Computed values

| crystal | symmetry | system | method | product ρλ of resistivity and mean free path (constant mean free path, along a) [×10⁻¹⁶ Ω m²] | product ρλ of resistivity and mean free path (constant mean free path, along c) [×10⁻¹⁶ Ω m²] | product ρλ of resistivity and mean free path (constant mean free path, from the conductivity's mean over directions) [×10⁻¹⁶ Ω m²] |
|---|---|---|---|---|---|---|
| Cu₄S₃Tl | P4/mmm | after r2SCAN structural relaxation | GGA-PBEsol | 21.3 | 70.7 | 27.8 |